Computed values

Compound; Symmetry; System; Functional; Remark; Result
tetragonal Cu2Te; #96; -; r²SCAN; -; lowest ω_opt(Γ) (< 0 if imaginary) -38.50 cm⁻¹
La2AgSi; Pmmm; -; GGA-PBEsol; -; lowest ω_opt(Γ) (< 0 if imaginary) 60.37 cm⁻¹
Ni2B; I4/mcm; at 8 GPa; SOGGA; -; lowest ω_opt(Γ) (< 0 if imaginary) 180.5 cm⁻¹
Bi2S2Te; C2/m; -; PET-OMat-S+D3(BJ) (machine-learned potential); -; lowest ω_opt(Γ) (< 0 if imaginary) 45.57 cm⁻¹
RbAg2AuS2; C2/m; -0.8% biaxial strain in the (010) plane; r²SCAN; -; "lowest ω_opt(Γ) (< 0 if imaginary) 49.11 cm⁻¹; average high-frequency dielectric constant 4.970; orientationally averaged refractive index in the long-wavelength limit 2.229"
rhombohedral Sr2BN2I; #166; -; PET-OMat-S (machine-learned potential); -; "lowest ω_opt(Γ) (< 0 if imaginary) 45.80 cm⁻¹; average lattice thermal conductivity at 300 K 3.294 W/(m K); lattice thermal conductivity perpendicular to the c axis at 300 K 4.146 W/(m K); κ_ph ∥ c at 300 K 1.589 W/(m K); isotropic average of the lattice thermal conductivity tensor at 300 K in the absence of isotopic disorder 3.307 W/(m K)"
monoclinic NaGaAs; #12; -1% equibiaxial strain in (001); HSE; -; lowest ω_opt(Γ) (< 0 if imaginary) 82.17 cm⁻¹
tetragonal CaCuPtSi2; #119; -; HSE12; -; lowest ω_opt(Γ) (< 0 if imaginary) 94.79 cm⁻¹
tetragonal V5Mo3; #123; -; MACE-MPA-0 (machine-learned potential); -; lowest ω_opt(Γ) (< 0 if imaginary) 64.17 cm⁻¹
hexagonal MgZnIn; #189; -; PET-OMAD-S (machine-learned potential); -; lowest ω_opt(Γ) (< 0 if imaginary) 49.79 cm⁻¹
BiIn2SbTe6; Cm; +2.25% shear strain between [100] and [010]; r2SCAN+D3(BJ); -; lowest ω_opt(Γ) (< 0 if imaginary) 35.80 cm⁻¹
cubic Hf3Sb; #221; -; PET-OMat-S (machine-learned potential); -; lowest ω_opt(Γ) (< 0 if imaginary) 118.7 cm⁻¹
tetragonal Li3UO4; #139; -; GGA-PBEsol; -; lowest ω_opt(Γ) (< 0 if imaginary) 172.5 cm⁻¹
tetragonal Mg6In2O; #123; -; GGA-PBEsol; -; "lowest ω_opt(Γ) (< 0 if imaginary) 84.38 cm⁻¹; basal-plane resistivity due to electron-phonon scattering at 300 K 15.67 μΩ cm; c-axis resistivity due to electron-phonon scattering at 300 K 15.69 μΩ cm; electron-phonon mass enhancement parameter λ 0.490; electron mean free path at 300 K 9.224 nm"
trigonal Co2AgGa2; #164; -; r²SCAN; -; lowest ω_opt(Γ) (< 0 if imaginary) -214.0 cm⁻¹
monoclinic Zn2Cd2SeTe3; #5; same cell size and shape as Zn2Cd2STe3; HSE; -; lowest ω_opt(Γ) (< 0 if imaginary) 43.50 cm⁻¹
Y2CoPdC; P4/mmm; -; PET-OMat-S (machine-learned potential); -; lowest ω_opt(Γ) (< 0 if imaginary) 52.08 cm⁻¹
BaSr2ZnTe4; P2/m; -; r²SCAN; -; lowest ω_opt(Γ) (< 0 if imaginary) -49.00 cm⁻¹
Ca3GaO; Pm-3m; -0.8% biaxial strain in the (001) plane; r²SCAN; doubtful; lowest ω_opt(Γ) (< 0 if imaginary) 109.2 cm⁻¹
orthorhombic Mg2CdZnSe4; #38; -; r²SCAN; -; "lowest ω_opt(Γ) (< 0 if imaginary) 39.91 cm⁻¹; average high-frequency dielectric constant 5.222; orientationally averaged refractive index in the long-wavelength limit 2.285"
tetragonal ZrPtNiZn; #119; -; r²SCAN; -; lowest ω_opt(Γ) (< 0 if imaginary) 94.04 cm⁻¹
AgYScAl; F-43m; -; HISS; -; lowest ω_opt(Γ) (< 0 if imaginary) 89.74 cm⁻¹
rhombohedral BaPdZnIn; #160; -; r²SCAN; -; lowest ω_opt(Γ) (< 0 if imaginary) 58.99 cm⁻¹
CdZrO3; Pnma; -; r2SCAN+D3(BJ)-ATM; -; "lowest ω_opt(Γ) (< 0 if imaginary) -25.47 cm⁻¹; average high-frequency dielectric constant 4.877; orientationally averaged refractive index in the long-wavelength limit 2.208"